Compound & System & Method & Remark & Mean distance from S to 2 O neighbours (for the defect's S) [Å] & Bond length Be-O (the shortest at the defect) [Å] & Net spin moment [μB] \\
\hline
beta-gallium oxide & Be$_{\mathrm{Ga}}$–S$_{\mathrm{O}}$ complex, charge state +3, 6-fold coordinated Ga site and 4-fold coordinated O site, C1 symmetry but close to Cs & r²SCAN & the structure may be metastable in r2SCAN & 1.579 & 1.578 & 0 \\